Calculated properties

At the LDA level, a neutral hydrogen interstitial defect in monoclinic GeSi13 in #5 (in the germanium-rich limit, using a cell of 56 atoms) (remark: doubtful: it includes the strain energy of another functional's geometry) shows a ΔE_f of 1.1 eV.
According to SevenNet-l3i5 (machine-learned potential), a neutral iron vacancy defect in cubic ZrFeRhGa in #216 (32-atom supercell, referenced to the pure elements) has a ΔE_f of -0.1 eV.
According to MS0, a neutral Ga vacancy in Fe7Ga in I4/mmm (32-atom cell, Ga-rich) (remark: doubtful: it includes the strain energy of another functional's geometry) has a ΔE_f of 3.4 eV.
According to PBEsol, a neutral lithium vacancy defect in hexagonal LiBaP in #187 (54-atom supercell, referenced to the pure elements) has a ΔE_f of 1.7 eV.
At the vdW-DF3-opt1 level, a neutral Mg-on-Sn antisite in Mg3Zn2Sn in P4/mmm (54-atom cell, from the pure elements) (remark: doubtful: it includes the strain energy of another functional's geometry) shows a ΔE_f of 0.2 eV.
According to r2SCAN, a neutral gallium vacancy defect (9-fold site) in tetragonal CaNiGa6 in #123 (32-atom supercell, referenced to the pure elements) has a ΔE_f of 1.2 eV.
At the PBEsol level, a neutral oxygen vacancy defect (3-fold site) in rhombohedral FeCuBi2O6 in #146 (40-atom supercell, referenced to the pure elements) (remark: not the ground state) shows a ΔE_f of 2.1 eV.
At the HSE06 level, a neutral selenium-on-tantalum antisite in monoclinic TaSe4 in #15 (in the selenium-rich limit, using a cell of 30 atoms) (remark: doubtful: it includes the strain energy of another functional's geometry) shows a ΔE_f of 2.7 eV.
At the r2SCAN level, a neutral Co vacancy in CoAl3 in P63/mmc (32-atom cell, Al-rich) shows a ΔE_f of 1.5 eV.
According to r2SCAN, a neutral Y vacancy in Y3CuAl3Ge2 in P31m (27-atom cell, from the pure elements) has a ΔE_f of 3.1 eV.
At the r2SCAN level, a neutral cadmium vacancy defect (site 2 of 3) in tetragonal MgCd5Te6 in #115 (24-atom supercell, referenced to the pure elements) shows a ΔE_f of 3.1 eV.
According to HSE06, a neutral hydrogen interstitial defect in monoclinic SnGe2STe2 in #6 (24-atom supercell, referenced to the pure elements) (remark: doubtful: it includes the strain energy of another functional's geometry) has a ΔE_f of 1.4 eV.